interstitial carbon near the 4H-SiC(1-100)/SiO2 interface (0.1 Å into the amorphous SiO2 from interface 1, bonded to 1 C + 1 O + 1 Si at charge +2, bonded to 1 C + 3 Si at charge -2) was studied in r2SCAN (remark: one site in one model; shallow levels aren't counted; includes a wider rearrangement of the stack), where its stable charge state q at EF = EV (4H-SiC) equals 2 e and its q(EF = EC), 4H-SiC equals -1 e.
Within r2SCAN, an O vacancy near the interface of Al2O3 on 4H-SiC(0001) (3.1 Å into the amorphous Al2O3 from interface 2, the C face, (000-1), of 4H-SiC against Al2O3, at a site bonded to 3 Al) (remark: one site in one model; shallow levels aren't counted; a nearby site is lower; a lower state of another sort isn't counted; a lower structure may be missing) is found to have a stable charge state q at EF = EV (4H-SiC) of 2 e and a q(EF = EC), 4H-SiC of 0.00 e.